DFT results

Compound, Space group, System, Functional, Remark, Energy of substitution [eV]
Ag2AlTe3, Cc, "Sb substituting for Te (site 3 of 3), 1 in 18", DFT-PBEsol, "doubtful: the cells may differ in a second way, such as a distortion that only some of them made, so their differences needn't come from the stated change", 0.64
KNaTa2O6, Fm-3m, "Ba_K, substitution level 1/4", AM05, doubtful: it includes the strain energy of another functional's geometry, -2.04
SrIn2O4, Fd-3m, "S substituting for O, 1 in 16", MACE-MPA-0 (machine-learned potential), -, 2.45
Ta4MoSe10, Cm, "Bi_Ta (site 3 of 4), substitution level 1/12", rev-vdW-DF2, doubtful: it includes the strain energy of another functional's geometry, 3.83
Ba4Ta2O9, P63/m, "Ca_Ba (site 3 of 3), substitution level 1/8", DFT-PBEsol, -, -0.22
V3Ag2SbS6, P31m, "Cl_S (3-fold site), substitution level 1/18", MACE-MPA-0 (machine-learned potential), -, 0.19
Ta2Co3Al3, P-4m2, "Pt substituting for Co (next to 4 Al, 4 Co and 4 Ta), 1 in 12", PET-OMat-S (machine-learned potential), -, -1.07
Sr3Al2Ge4, C2/m, "Zn substituting for Al, 1 in 6", MS0, doubtful: it includes the strain energy of another functional's geometry, 0.38
luzonite Cu3AsS4, -, "Li_As, substitution level 1/4", DFT-HSE06, doubtful: it includes the strain energy of another functional's geometry, 1.60
Li3SbS4 (lithium thioantimonate), I-42m, "Sn_Sb, substitution level 1/8", DFT-HSE06, -, 1.21
V2MoSe6, P-1, "Ta_Mo, substitution level 1/4", r²SCAN+D3(BJ), -, -0.83
HfSe3 (hafnium triselenide), P21/m, "Lu_Hf, substitution level 1/8", r²SCAN+D3(BJ), -, 0.06
L21 TiMn2Al, -, "Sn_Al, substitution level 1/8", DFT-PBEsol, -, 0.55
wurtzite-stannite Cu2ZnSiSe4, -, "B substituting for Zn, 1 in 4", PET-OMat-S+D3(BJ) (machine-learned potential), -, 2.67
MgZn2Te3, Cc, "Se_Te (site 3 of 3), substitution level 1/18", DFT-r2SCAN, -, -0.48
Y4AsP2Se, P2/m, "S substituting for Se, 1 in 4", r²SCAN+SOC, doubtful: it includes the strain energy of another functional's geometry, -0.38
Fe2CoGe, F-43m, "Rh_Fe (next to 4 Fe and 4 Ge), substitution level 1/16", PET-OMat-S (machine-learned potential), -, -0.21
TiNbMoAl, P4mm, "Hg_Al, substitution level 1/8", DFT-HSE06, -, 1.15
BaYZn2Ge2, P63/mmc, "Ag substituting for Zn, 1 in 12", DFT-PBEsol, -, 0.08
Zr6PtPd, Pm-3, "Hf_Zr, substitution level 1/24", r²SCAN+SOC, doubtful: it includes the strain energy of another functional's geometry, 0.05
Ti2Pd9Ge, P4/mmm, "Au_Pd (site 3 of 4), substitution level 1/36", DFT-PBEsol, -, 0.37
LiNiH3, Pm-3m, "O_H, substitution level 1/24", BEEF-vdW, -, -1.78
Cu3BiS4, Pmn21, "Sb_Bi, substitution level 1/4", PET-MAD-S 1.6 (machine-learned potential), -, -0.15
Zr2Si (dizirconium silicide), I4/mcm, "Ti_Si, substitution level 1/8", PET-MAD-S 1.6 (machine-learned potential), -, 3.38
Nb3Au2, I4/mmm, "Cr_Nb (next to 5 Au and 9 Nb), substitution level 1/15", DFT-r2SCAN, doubtful, 0.87
Mn6IrCo, P-6m2, "Pd substituting for Co, 1 in 6", DFT-HSE06, -, -1.21
WVS4, P-3m1, "Cr_V, substitution level 1/6", DFT-PBEsol, doubtful: it includes the strain energy of another functional's geometry, 0.86
In2Ti2O7, C2/m, "H substituting for O (2-fold site), 1 in 21", vdW-DF, doubtful: it includes the strain energy of another functional's geometry, 5.06
Mg4ZrNb3N8, R-3m, "W substituting for Nb, 1 in 6", SG4, doubtful: it includes the strain energy of another functional's geometry, 1.79
ZrPd6Bi, P4/mmm, "Sb substituting for Bi, 1 in 4", DFT-HSE06, -, -0.54
Pb3Sn2HgTe6, Pm, "Sb_Te (next to 5 Pb and 1 Sn), substitution level 1/12", r²SCAN+SOC, doubtful: it includes the strain energy of another functional's geometry, 1.01
TiTa2AlC2, P63/mmc, "Si_Al, substitution level 1/8", PET-MAD-S 1.6 (machine-learned potential), -, 0.10